First-principles data

Ca2Ga2O5 (space group Ima2, #46), lead atom occupying a calcium lattice site, site fraction 1/8 | vdW-DF2 (remark: doubtful: it includes the strain energy of another functional's geometry) | energy of substitution: 4.83 eV
Sr3HfV2O9 (space group P-3m1, #164), bismuth atom occupying a vanadium lattice site, site fraction 1/4 | BEEF-vdW (remark: doubtful: it includes the strain energy of another functional's geometry) | energy of substitution: 4.83 eV
K4SnO4 (space group P-1, #2), strontium atom occupying a potassium lattice site (site 4 of 4), site fraction 1/16 | r2SCAN+rVV10 | energy of substitution: -1.02 eV
Ga5AlAs2Sb4 (space group Pm), Sn substituting for Al, 1 in 4 | DFT (PBEsol) (remark: doubtful) | energy of substitution: 0.65 eV
K2Na2SSe (space group P4mm, #99), iodine atom occupying a sulfur lattice site, site fraction 1/4 | HSE06 hybrid DFT (remark: doubtful: it includes the strain energy of another functional's geometry) | energy of substitution: 1.56 eV
ZnIn2SnAs4 (space group I-42m), Au substituting for Zn, 1 in 4 | r2SCAN meta-GGA | energy of substitution: 1.33 eV
CdHgTe2 (space group P3m1), Zn substituting for Hg (site 2 of 2), 1 in 8 | PET-OMat-S+D3(BJ) (machine-learned potential) | energy of substitution: -0.53 eV
Mg3MnO4 (space group Pmmm, #47), nitrogen atom occupying an oxygen lattice site (site 1 of 3), site fraction 1/16 | DFT (PBEsol) | energy of substitution: 4.36 eV
Ta5Si3 (space group Fmmm), Cu substituting for Si (10-fold site), 1 in 12 | MACE-MPA-0 (machine-learned potential) | energy of substitution: 1.62 eV
beta-Mn-type Mo3Al2C, silicon atom occupying an aluminum lattice site, site fraction 1/8 | r2SCAN meta-GGA | energy of substitution: 0.15 eV
1T-PdTe2, rhenium atom occupying a palladium lattice site, site fraction 1/9 | r2SCAN meta-GGA | energy of substitution: 1.81 eV
monoclinic wolframite ScNbO4, ruthenium atom occupying a scandium lattice site, site fraction 1/4 | HSE06 hybrid DFT | energy of substitution: 7.60 eV
CuHgF5 (space group C2/m, #12), zinc atom occupying a copper lattice site, site fraction 1/4 | PET-OMat-S (machine-learned potential) | energy of substitution: -1.76 eV
GeSi5 (space group P-6m2, #187), arsenic atom occupying a silicon lattice site (site 2 of 5), site fraction 1/40 | DFT (PBEsol) | energy of substitution: 0.33 eV
Fe2RhPd (space group P4/mmm), Pt substituting for Pd, 1 in 8 | MACE-MPA-0 (machine-learned potential) | energy of substitution: -0.39 eV
2H-BaNiO3, germanium atom occupying a nickel lattice site, site fraction 1/6 | r2SCAN meta-GGA | energy of substitution: -2.25 eV
Cd3SnSe4 (space group I-42m, #121), lithium atom occupying a tin lattice site, site fraction 1/4 | r2SCAN+D3(BJ) | energy of substitution: -2.45 eV
ordered Cd0.375Zn0.625Te (space group Cm, #8), chlorine atom occupying a tellurium lattice site (site 6 of 8), site fraction 1/24 | SOGGA (remark: doubtful: it includes the strain energy of another functional's geometry) | energy of substitution: 0.21 eV
Ag2ZnSnS4 (space group I-42m, #121), niobium atom occupying a silver lattice site, site fraction 1/10 | DFT (PBEsol) (remark: doubtful) | energy of substitution: 0.12 eV
Ir3Si (space group I4/mcm, #140), zinc atom occupying a silicon lattice site, site fraction 1/8 | r2SCAN-L (remark: doubtful: it includes the strain energy of another functional's geometry) | energy of substitution: 1.72 eV
Na3NpO4 (space group Fmmm), F substituting for O (site 2 of 3), 1 in 16 | DFT (PBEsol) | energy of substitution: -0.17 eV
CuSO3 (space group C2/m, #12), selenium atom occupying an oxygen lattice site (2-fold site), site fraction 1/18 | r2SCAN+D4 (remark: doubtful: it includes the strain energy of another functional's geometry) | energy of substitution: 2.60 eV
MgZnSeTe (space group R3m, #160), bismuth atom occupying a selenium lattice site, site fraction 1/16 | DFT (PBEsol) | energy of substitution: 3.39 eV
AgCuSb (space group P4/nmm), Pb substituting for Sb, 1 in 8 | DFT (PBEsol) | energy of substitution: 0.32 eV